According to r²SCAN, LuBi3O6 [R3, #146] has a formation enthalpy of -1.86 eV/atom.
According to r²SCAN, Li2Ni2H3 [Cmmm, #65] has a formation enthalpy of -0.20 eV/atom.
According to r²SCAN, MoC [I41md] has a formation enthalpy of -0.14 eV/atom. Experimentally, MoC (phase not stated) has a formation enthalpy of -28.5 kJ/mol (298.15 K).
At the r²SCAN level, V5NiSi2 [P-4m2, #115] shows a formation enthalpy of -0.47 eV/atom.
At the r2SCANh level, CuTa3O8 [Ibam, #72] shows a formation enthalpy of -2.76 eV/atom.
According to r²SCAN, MgBeS2 [I-42d, #122] has a formation enthalpy of -1.39 eV/atom.
At the r²SCAN level, Pa3Tc2RhSn3 [C2/m, #12] shows a formation enthalpy of -0.49 eV/atom.
At the r²SCAN level, NaBa4Sc2B8O18Cl3 [P4_2nm, #102] shows a formation enthalpy of -2.94 eV/atom.
According to r²SCAN, Li7MgCu4Si4 [P-43m, #215] has a formation enthalpy of -0.27 eV/atom.
According to r2SCAN+rVV10, Cs2MgSnTe4 [C2/c] has a formation enthalpy of -0.93 eV/atom.
According to r2SCAN+rVV10, MgBi2 [Pnnm, #58] has a formation enthalpy of -0.11 eV/atom.
According to r²SCAN, Pd2Ga3Ge [P-4m2, #115] has a formation enthalpy of -0.38 eV/atom.